Calculated properties

## Ru(0001) (clean surface), ordered monolayer of the phosphonic acid C7H9O3P (R-PO(OH)2 → RPO3H* + ½ H2, R = benzyl), 2-molecule cell, 3.97 molecules/nm²
optB88-vdW on rev-vdW-DF2 geometries results
remark: this kind of calculation missed its lab check; such changes were mostly too negative; noisy by about 0.05 eV
WF shift vs. uncoated substrate: -2.29 eV